Calculated properties

With DFT-PBEsol, we obtain for MgCd2Zn5O8 in Pm, No. 6 an E_f of -1.5 eV per atom.
Calculations on a 2D sheet of beta-tellurium(I) iodide (number of layers: 1) with rev-vdW-DF2 yield an ionization potential of 6.0 eV.
With DFT-HSE06, we obtain for a neutral Nb-on-Te antisite in LiNbTe2 in P63/mmc (32-atom cell) a computed width of the largest electronic gap close to E_F of 0.556 eV, a computed energy separation between the highest filled and lowest empty states of 0.556 eV, a total magnetic moment per cell of 1 μ_B and a largest single-site spin moment (m_max) of 0.601 μ_B.
Calculations on the (11-20) RbBS2 surface in R-3c, No. 167 (film thickness 7.9 Å) with DFT-PBEsol yield a computed energy gap of 2.7 eV.